Calculated properties

crystal  case  functional  Δ_rS(298 K, 1 bar) [J/(mol K)]  zero-point energy correction to the reaction enthalpy [kJ mol⁻¹]
the gas-phase protolysis Pt(CH3)2(cod) + HN(CH3)2 → Pt(N(CH3)2)(CH3)(cod) + CH4  cod: 1,5-cyclooctadiene  ωB97X-D3(BJ)  -43.0  -1.8
the gas-phase protolysis SiBr2(NH2)2 + NH3 → SiBr(NH2)3 + HBr  -  ωB97X-D3(BJ)  -2.4  -8.1
metathesis reaction VOCl3 + SiH(CH3)3 → VH(O)Cl2 + SiCl(CH3)3 in the gas phase  -  ωB97X-D3(BJ)  14.0  -3.2
the gas-phase ligand exchange Ga(C2H5)(CH3)2 + Al(CH3)3 → Ga(CH3)3 + Al(C2H5)(CH3)2  -  ωB97X-D3(BJ)  -0.7  0.6